Task: estimate the r2SCAN+rVV10 result for tetragonal (P42/nmc) Hf0.5Zr0.5O2 with Na on 6.25% of the cation sites and compensating vacancies on 4.69% of the O sites (stress-free, one quasi-random Hf15Zr15Na2O61 cell) (remark: the tetragonal cell is distorted, and is tetragonal only on average).
Answer: average Bader charge of Na 0.88 e, average Bader charge of Hf 2.73 e, average Bader charge of Zr 2.69 e and average Bader charge of O -1.36 e

Q: What does collision-limit rate theory on PBE0-D3(BJ)//ωB97X-D3(BJ) give for the reaction in which gaseous InCl3 and Al(N(CH3)2)3 swap ligands to produce gaseous In(N(CH3)2)Cl2 and Al(N(CH3)2)2Cl (remark: not checked against measurements; no saddle was found, and the real rate may be far lower; the pair may be trapped as a complex)?
A: The log10 of an upper limit on the rate constant (cm³ molecule⁻¹ s⁻¹) at 100 °C in the high-pressure limit is -9.7, the log10 of an upper limit on the rate constant (cm³ molecule⁻¹ s⁻¹) at 200 °C in the high-pressure limit is -9.7, the log10 of an upper limit on the rate constant (cm³ molecule⁻¹ s⁻¹) at 300 °C in the high-pressure limit is -9.6 and the log10 of an upper limit on the rate constant (cm³ molecule⁻¹ s⁻¹) at 400 °C in the high-pressure limit is -9.6.

Q: What does r2SCAN+rVV10 give for the reaction CoCp(CO)2 → Co(C5H5)(CO)* + CO (neutral ligand's displacement) on hydroxylated monoclinic HfO2(-111), with 2.3 terminal OH and 2.3 bridging OH per nm² (1.31 nm² cell)?
A: The bond distance of the new Co-O bond in the product state is 1.95 Å.

Q: What does r2SCAN+rVV10 give for a shorted capacitor of polar (Pca21) Hf0.5Zr0.5O2 (001) between Ti-ended TiN(111) electrodes (8 cation planes thick, ordered alloy, rock-salt TiN strained to fit the film, abrupt single-domain model, polarization counted from cubic fluorite, with 1/2 H added for each outermost cation at its top interface, polarized away from the top interface, at the interface that the polarization points toward) (remark: not checked against measurements; the film became distorted at an interface; the film reconstructed here)?
A: The areal density of O(film)–Ti(electrode) contacts is 22.7 per nm², the length of the shortest contact between oxygen in the film and titanium in the electrode is 2.09 Å, the mean interfacial bond length between film O and electrode Ti is 2.18 Å, the areal density of Hf(film)–Ti(electrode) contacts is 12.6 per nm², the length of the shortest contact between hafnium in the film and titanium in the electrode is 2.87 Å and the mean interfacial bond length between film Hf and electrode Ti is 3.27 Å.

Task: estimate the rev-vdW-DF2 result for the C54-TiSi2(111) surface step SiH2Cl2(a) → SiHCl2(a) + H(a) (Si-terminated, 1.7 C6H6/nm² preadsorbed) (1.82 nm² surface supercell).
Answer: Si-H bond length in the transition state (breaking bond) 2.17 Å, TS imaginary mode frequency with a frozen slab (absolute value) 231 cm-1, net Bader charge on the adsorbate in the activated complex -1.00 e and zero-point energy correction to the forward activation energy -0.01 eV

Q: What does PBEsol give for interstitial Mo (Mo_i) in zircon-type hafnium orthosilicate (at the global minimum of its migration energy profile) (remark: not checked against measurements)?
A: The relaxation volume at charge +2, Fermi level at the top of the valence band is 11.7 Å3 and the Ω_rel for q = +2 with E_F at the conduction-band minimum is 19.0 Å3.

Q: What does r2SCAN+rVV10 give for a free-standing 6-cation-layer film of hexagonal P-3m1 La2O3 with (01-11) faces (each face with 3 O swapped for 2 N, 1 times, per 55 Å² cell, 2 × 1 lateral supercell, indexing cell 3.9 × 3.9 × 6.1 Å) (remark: not checked against measurements; the k-mesh can miss a band edge)?
A: The ionization energy averaged over both surfaces is 3.47 eV, the mean of the top- and bottom-surface EAs is 1.47 eV and the theoretical energy gap (counting any surface states) is 2.00 eV.

Task: estimate the r2SCAN result for a Zn atom (bonded to 3 O and 1 H; to 4 O without the defect; 1.98 Å from the defect) at an O vacancy holding one H (charge +1; as H on metal; the missing O was bonded to 1 In and 3 Zn; nearest metals In at 1.8 Å, Zn at 2.1 Å, Zn at 2.3 Å, Zn at 3.1 Å and Zn at 3.3 Å) in amorphous InZnO_x (In/Zn = 1/1) (remark: such values missed their lab check; a learned potential made the glass; includes a lasting rearrangement of the glass).
Answer: ⁶⁷Zn C_Q -37.0 MHz and quadrupolar asymmetry 0.78

Task: estimate the binary-encounter-Bethe (BEB) theory on G0W0 levels//ωB97X-D3(BJ) result for gaseous SiF3(NiPr2) (name: (diisopropylamino)trifluorosilane) (remark: not checked against measurements).
Answer: total electron impact ionisation cross-section at 70 eV 23.9 Å², total electron impact ionisation cross-section at 100 eV 24.0 Å², total electron impact ionisation cross-section at 200 eV 19.9 Å², total electron impact ionisation cross-section at 500 eV 12.1 Å² and total electron impact ionisation cross-section at 1000 eV 7.42 Å²

Task: estimate the HSE06 result for the complex formed by a substitutional N impurity at the O site and a substitutional Mg impurity at the Al site (NO–MgAl) in alpha-aluminium oxide (space group R-3c) (charge +3, spin 1/2, about C1 symmetry, nucleus: O with 1 N at 1.35 Å and 3 Al at 1.97 to 2.15 Å, 1.35 Å from the atom with the most spin).
Answer: principal component of A(¹⁷O) with the smallest absolute value 6.78 MHz, intermediate-magnitude principal value of the ¹⁷O hyperfine tensor 9.08 MHz, largest-magnitude principal value of the ¹⁷O hyperfine tensor -51.2 MHz and core-polarization contribution to the ¹⁷O isotropic hyperfine coupling constant 13.6 MHz

Q: What does TASK give for near-interface oxygen vacancy in a-HfO2/a-Al2O3 (at a depth of 0.9 Å in amorphous Al2O3 from interface 1, with 2 Al and 1 Hf nearest neighbors) (remark: one site in one model; a lower structure may be missing; the same calculation in HSE06 missed its lab check)?
A: The thermodynamic transition level ε(+2/0) relative to the valence band maximum of amorphous HfO2 is 3.28 eV.

Task: estimate the HSE06 on r2SCAN+rVV10 geometries result for polar orthorhombic (Pca21) Hf0.75Zr0.25O2 with Sc on 6.25% of the cation sites and compensating vacancies on 1.56% of the O sites (stress-free, one quasi-random Hf23Zr7Sc2O63 cell, lowest unconstrained path found for polarization reversal in 32 formula units) (remark: not checked against measurements).
Answer: polarization switching barrier 60.6 meV per formula unit

Q: What does binary-encounter-Bethe (BEB) theory on G0W0 levels//ωB97X-D3(BJ) give for gaseous NbS2 (name: niobium disulfide) (remark: not checked against measurements)?
A: The total electron impact ionisation cross-section at 70 eV is 14.5 Å², the total electron impact ionisation cross-section at 100 eV is 13.4 Å², the total electron impact ionisation cross-section at 200 eV is 9.94 Å², the total electron impact ionisation cross-section at 500 eV is 5.55 Å² and the total electron impact ionisation cross-section at 1000 eV is 3.30 Å².

Q: What does r2SCAN give for Mg impurity in NbSi2 (niobium disilicide) (space group P6222) (chemical potentials bounded by the elemental phases or spontaneous vacancy formation, competing compounds not considered) (remark: not checked against measurements)?
A: The Q_int (equilibrium, Nb-rich, from the most stable site) is 4.85 eV and the Q_int (equilibrium, Si-rich, from the most stable site) is 4.05 eV.

Task: estimate the transition-state theory with Eckart tunneling on r2SCAN-D4//ωB97X-D3(BJ) result for the gas-phase reaction of Al(CH3CH(CH3)O)(CH3)2 with CH3OH to form Al(CH3O)(CH3)2 and CH3CH(CH3)OH (remark: the same calculation in ωB97M-V missed its lab check on rates; overstated, as the saddle lies below the reactants).
Answer: log10 rate constant (cm3 molecule-1 s-1, 100 °C, high-P limit) -9.6, log10 rate constant (cm3 molecule-1 s-1, 200 °C, high-P limit) -9.5, log10 rate constant (cm3 molecule-1 s-1, 300 °C, high-P limit) -9.5 and log10 rate constant (cm3 molecule-1 s-1, 400 °C, high-P limit) -9.9

Task: estimate the r2SCAN result for V_O with 2 added H near the a-HfO2/a-InGa3Zn2O8 interface (0.7 Å from interface 1 on the amorphous InGa3Zn2O8 side) (remark: one site in one model; a nearby site is lower; a lower state of another sort isn't counted; a lower structure may be missing; the passivant doesn't stay bonded at the defect; not checked against measurements).
Answer: binding energy against dissociation into 2 free H atoms (positive = bound), with charge +2 conserved 5.43 eV

Task: estimate the r2SCAN result for an O atom (bonded to 3 In and 1 Zn; 3.97 Å from the defect) at an O vacancy with one H 3.7 Å away (charge -1; as H on metal; the missing O was bonded to 3 In; the metals nearest to the vacant site are In at 1.9 Å, In at 2.0 Å, In at 2.4 Å, In at 2.7 Å and Zn at 4.0 Å) in amorphous InZnO_x (In/Zn = 5/1) (remark: not checked against measurements; a learned potential made the glass; the structure isn't a minimum in HSE06; it may ionize in a larger cell; metals trap two of the electrons, and in HSE06 such forms are almost never as stable as charge +1; without the cell's charged background, about 0.2 eV higher per unit of positive charge; with the core hole its sign may differ).
Answer: initial-state O 1s core-level binding energy shift relative to the O average in the defect-free film 0.10 eV and defect-induced initial-state shift in the O 1s binding energy of the same atom 0.20 eV

Q: What does rev-vdW-DF2 give for PH3 adsorbed on Al-terminated Ni2Al3(10-11) (remark: this method missed its lab check)?
A: The adsorbate binding energy (negative = attractive) is -0.73 eV.

Task: estimate the RPBE//r2SCAN+rVV10 result for the reaction Ge-H* + SiH3(NiPr2) → Ge-SiH3* + HNiPr2 (ligand exchange on a hydrogen-ended surface) on Ge(111), with one H on each top Ge atom (1.25 nm² cell) (remark: not checked against measurements).
Answer: reactant adsorption energy (negative if bound) 0.38 eV, reaction energy ΔE, separated reactants → separated products -0.21 eV, reaction energy from separated reactants to adsorbed products, before desorption 0.26 eV and desorption energy of the gaseous product -0.47 eV

Task: estimate the r2SCAN result for InAs (space group F-43m) (in tension along [210], other stresses relaxed).
Answer: relative change in volume ΔV/V_0 under 15% tensile strain 5.2 %, relative change in volume ΔV/V_0 under 17.5% tensile strain 5.6 %, relative change in volume ΔV/V_0 under 20% tensile strain 5.9 %, relative change in volume ΔV/V_0 under 22.5% tensile strain 5.5 %, relative change in volume ΔV/V_0 under 24% tensile strain 4.8 % and relative change in volume ΔV/V_0 under 25% tensile strain 4.3 %

Q: What does HSE06 on r2SCAN+rVV10 geometries give for SnS2 (space group P-3m1) (1T polytype, in tension along [10-10], other stresses relaxed) (remark: past the first instability in r2SCAN+rVV10; on a coarse k-mesh that may miss the band edges)?
A: The electronic gap at the ideal-strength point (r2SCAN+rVV10) is 1.54 eV.

Q: What does r2SCAN give for an O vacancy with added H near the interface of Al2O3 on cation-terminated In0.5Ga0.5As(001) (0.1 Å into In0.5Ga0.5As from interface 1 (cation-terminated top (001) face of In0.5Ga0.5As, in contact with Al2O3)) (remark: one site in one model; the passivant doesn't stay bonded at the defect; not checked against measurements)?
A: The ΔE(passivation) with H2 molecules as the source or sink of atoms, for ε_F at midgap in In0.5Ga0.5As (negative values exothermic) is -0.02 eV.

Q: What does DD-r2SCAN + one-dimensional multiphonon theory with HSE06 coupling give for a substitutional Sb impurity at the Ga site (SbGa) in GaAs (gallium(III) arsenide) (net magnetization 0 μB (q = +2), 1 μB (q = +1)) (remark: from an extrapolated curve; other routes probably dominate; such values missed their lab check badly, and real capture can be far faster)?
A: The electron capture cross section by direct multiphonon emission at 300 K for the defect in charge state +2 is 2.5e-17 cm².

Task: estimate the r2SCAN+rVV10 on rev-vdW-DF2 geometries result for an ordered monolayer of the amine C10H6F17N (R-NH2 → RNH2*, R = 1H,1H,2H,2H-perfluorodecyl) on bare Cu(100) substrate (remark: not checked against measurements; a small difference, which magnifies errors).
Answer: grafting energy per additional molecule between grafting densities of 2.25 and 2.63 nm⁻² (negative = favourable) -1.7 eV and grafting energy per additional molecule between grafting densities of 2.63 and 3.16 nm⁻² (negative = favourable) -1.8 eV

Q: What does r2SCAN+rVV10 give for the etch step (*N)SiF3 + HF(g) → *NH + SiF4(g) (HF breaking the last Si-N back bond, with a neighbouring group of the surface as the proton's relay; once the site has reacted with 2 HF; the site also has a dative bond to *NH2) on amorphous Si3N4 with NH2 and NH surface densities of 4.3 and 4.3 nm⁻² (Si site, nearest neighbors before the step: F 1.61 Å, F 1.61 Å, F 1.63 Å, N 1.73 Å, N 2.15 Å, bond broken: 1.73 Å, cell area: 1.16 nm²) (remark: not checked against measurements; one patch of a glass that a learned potential made; one site of one small amorphous model; the surface is metastable, as it has a lower form)?
A: The E_ads of the reactant (negative if bound) is -0.89 eV.

Task: estimate the r2SCAN result for Er on B's site in Al7BN8 (space group Cm) (an ordered alloy) (remark: this charge state isn't settled; may be far off, from a poor partition).
Answer: Bader charge of the Er atom in charge state -2 1.90 e

Q: What does r2SCAN give for the complex formed by interstitial H and a substitutional N impurity at the P site (H_i–N_P) in GaP (gallium(III) phosphide) (charge -1, C2v symmetry, local vibrational mode: the 6th highest of 6) (remark: the cell may be too small)?
A: The proportion of the vibrational mode's kinetic energy localised on the nitrogen of the defect is 0.74 and the angle of the mode eigenvector to a ⟨110⟩ axis at the defect's nitrogen atom is 0 °.

Task: estimate the LAK on r2SCAN geometries result for an O atom (bonded to 1 In, 1 Ga and 2 Zn; 3.82 Å from the defect) at an O vacancy holding one H (charge -1; as H on metal; the missing O was bonded to 1 In, 1 Ga and 1 Zn; nearest metals Zn at 1.5 Å, Ga at 1.8 Å, In at 2.0 Å, Ga at 2.7 Å and Zn at 3.5 Å) in amorphous 2:1:1 indium-gallium-zinc oxide (remark: such values missed their lab check; a learned potential made the glass; the structure isn't a minimum in HSE06; it may ionize in a larger cell; metals trap two of the electrons, and in HSE06 such forms are almost never as stable as charge +1).
Answer: ¹⁷O NMR quadrupolar coupling parameter C_Q 3.84 MHz

Task: estimate the r2SCAN+rVV10 result for 1T-SnSe2 (monolayer, free-standing), defect: N adatom (remark: depends on the cell's size; the same atoms are lower as another defect; such values missed their lab check).
Answer: (0/−1) CTL above the VBM 1.06 eV, (0/−1) CTL below the CBM 0.04 eV and defect level ε(0/-1) with respect to the vacuum level -5.28 eV

Q: What does r2SCAN give for an O atom (bonded to 4 In; 3.97 Å from the defect) at interstitial H (charge -1; as H on metal; nearest metals In at 1.8 Å, Zn at 2.2 Å, In at 2.8 Å, In at 3.2 Å and In at 3.2 Å) in amorphous 10:1:1 indium-gallium-zinc oxide (remark: such values missed their lab check; a learned potential made the glass; usually not the lowest form at this charge; includes a lasting rearrangement of the glass)?
A: The ¹⁷O NMR quadrupolar coupling parameter C_Q is -2.23 MHz and the quadrupolar asymmetry is 0.57.

Q: What does RPBE at r2SCAN's lattice give for a substitutional B impurity at the C site (BC) in 4H-carborundum (space group P63mc) (4H polytype, charge 0, nearly C3v symmetry, atom: the defect's B, with 4 Si as neighbours)?
A: The ω_E (stiffest axis, all other atoms clamped, 96-site cell, 1 k-point) is 759 cm-1.

Task: estimate the HSE06 ΔSCF result for an N atom (bonded to 1 Al at 1.79 Å and 3 Ga at 1.88 to 2.24 Å; 2.2 Å from the defect's centre; 1.5 Å into the Al0.25Ga0.75N from the interface at the metal face (0001) of Al0.25Ga0.75N) at a Ga dangling bond (backed by three N) (charge -1; 0.2 Å into the Al0.25Ga0.75N from the interface at the metal face (0001) of Al0.25Ga0.75N) in a stack of SiO2 on polar Al0.25Ga0.75N surfaces (remark: atoms' shifts narrowly missed their lab check; one small model of the interface).
Answer: N 1s BE shift vs. the same atom without the defect -1.30 eV